DFT results

r²SCAN+rVV10 predicts that Ge_Al (site 1 of 3) in GaAl2P3 (space group C222) (1 in 8) (remark: doubtful: it includes the strain energy of another functional's geometry) has a substitution energy of 2.2 eV.

MACE-MPA-0 (machine-learned potential) gives Bi_Zn (site 1 of 2) in 4H-ZnS (space group P63mc) (1 in 16) a substitution energy of 2.5 eV.

r²SCAN predicts that Ti_Nb (site 2 of 4) in Nb2AsP (space group P1) (1 in 12) has a substitution energy of 0.0 eV.

MACE-MPA-0 (machine-learned potential) gives a vanadium dopant on a Hg site in cinnabar-type HgTe (1 in 12) a substitution energy of 0.4 eV.

MACE-MPA-0 (machine-learned potential) gives Pt_Pd in Cs2PdI6 (space group Fm-3m) (1 in 4) a substitution energy of -0.4 eV.

r²SCAN gives In_Cu in Cu2Al3 (space group P-3m1) (1 in 12) a substitution energy of 2.8 eV.

PBE+D4 predicts that Mg_Al (next to 2 As and 2 P) in Al2InGaP3As (space group Cm) (1 in 12) (remark: doubtful: it includes the strain energy of another functional's geometry) has a substitution energy of 1.0 eV.

PET-OMAD-S (machine-learned potential) gives Zn_Ga in CuAu-type InGaAs2 (1 in 8) a substitution energy of 0.4 eV.

BLYP gives Te substituting for Se (4-fold site) in Ti3Se4 (space group P63/m) (1 in 16) (remark: doubtful: it includes the strain energy of another functional's geometry) a substitution energy of 1.0 eV.

PBE+D3(BJ) predicts that I_S (next to 3 Ta) in TaMoS2Se2 (space group P3m1) (1 in 8) has a substitution energy of 0.5 eV.

MACE-MPA-0 (machine-learned potential) predicts that Zn_Mn (site 3 of 3) in La2Mn3AuSi4 (space group C222) (1 in 9) has a substitution energy of 0.2 eV.

PBEsol gives Sb substituting for Pb in Sn2PbSi (space group P21/m) (1 in 8) (remark: doubtful) a substitution energy of -0.2 eV.

MACE-MPA-0+D3(BJ) (machine-learned potential) gives Ca substituting for Sr (12-fold site) in Ruddlesden–Popper Sr3Ti2O7 (space group I4/mmm) (1 in 6) a substitution energy of 0.4 eV.

r²SCAN predicts that S substituting for Sb (site 2 of 5) in InAl4Sb5 (space group Cm) (1 in 15) (remark: doubtful) has a substitution energy of 0.2 eV.

PBE+D3(BJ) gives Bi_S (3-fold site) in Sb2S3 (space group C2/m) (1 in 18) a substitution energy of 1.4 eV.

PBEsol gives Pb substituting for Al (site 2 of 2) in Ga3Al2Sb5 (space group Cm) (1 in 6) (remark: doubtful: it includes the strain energy of another functional's geometry) a substitution energy of 1.2 eV.

PBE+D3 predicts that Cl_Se in CdHgSeTe (space group R3m) (1 in 7) (remark: doubtful: it includes the strain energy of another functional's geometry) has a substitution energy of 0.2 eV.

optB88-vdW gives Sc_Mo (next to 6 S) in MoSSe (space group P-6m2) (1 in 8) (remark: doubtful: it includes the strain energy of another functional's geometry) a substitution energy of -0.4 eV.

PBE+D3 predicts that I_Se in BiSb3SeTe5 (space group Cm) (1 in 4) (remark: doubtful: it includes the strain energy of another functional's geometry) has a substitution energy of 0.5 eV.

TPSS predicts that La_Sr in Sr2ZrTiO6 (space group I4/m) (1 in 6) (remark: doubtful: it includes the strain energy of another functional's geometry) has a substitution energy of -0.4 eV.

MACE-MPA-0+D3(BJ) (machine-learned potential) gives Ge substituting for N (next to 6 Y) in Y3AlN4 (space group R-3m) (1 in 16) a substitution energy of 5.9 eV.

PBE predicts that I_Se (site 1 of 3) in W2Se3Te (space group P-3m1) (1 in 18) (remark: doubtful: it includes the strain energy of another functional's geometry) has a substitution energy of 2.0 eV.

SevenNet-0 (machine-learned potential) gives N_O (next to 3 Cu and 1 Zn) in CuZnO2 (space group P3m1) (1 in 18) a substitution energy of 2.8 eV.

PBE gives Cl substituting for C (next to 4 Ti and 2 W) in WTi5C6 (space group P-1) (1 in 18) (remark: doubtful: it includes the strain energy of another functional's geometry) a substitution energy of 1.6 eV.